Computed values

According to a relaxation time of 10 fs in r2SCAN, zinc-blende ZnS in F-43m (temperature: 900, doping: 20) has a peak power factor with electrons at 900 K for 10 fs of 8.7 μW/(cm K²) and a peak power factor with holes at 900 K for 10 fs of 86.9 μW/(cm K²).